hcp magnesium (No. 194), pressure: 6 GPa | r2SCAN | unit-cell edge length a 3.052 Å | c 4.940 Å | density ρ 2.026 g cm⁻³ | mean nearest-neighbour (NN) spacing 3.034 Å | smallest first-neighbour distance of magnesium 3.034 Å | longest Mg bond length in the first coordination shell 3.052 Å [experiment: Mg (P63/mmc) at ambient pressure: density = 1.74 g/cm³ (cast); Mg (cph, P63/mmc) at ambient pressure: a = 3.21, c = 5.21 Å]
Ru2Ir2Co (No. 160), under uniaxial strain of +4.5% in the [0001] direction | PBEsol | unit-cell edge length a 2.644 Å | c 33.57 Å | density ρ 15.81 g cm⁻³ | mean nearest-neighbour (NN) spacing 2.636 Å | smallest first-neighbour distance of cobalt 2.622 Å | longest Co bond length in the first coordination shell 2.686 Å
TiTaCoAl3 (Amm2), +0.75% biaxial strain in the (010) plane | r2SCAN | unit-cell edge length a 3.977 Å | lattice constant b 3.655 Å | c 12.23 Å | density ρ 6.886 g cm⁻³ | mean nearest-neighbour (NN) spacing 2.634 Å | smallest first-neighbour distance of tantalum 2.723 Å
La2MgSnO6 (No. 123) | PBEsol | unit-cell edge length a 3.971 Å | c 8.015 Å | density ρ 6.790 g cm⁻³ | mean nearest-neighbour (NN) spacing 2.119 Å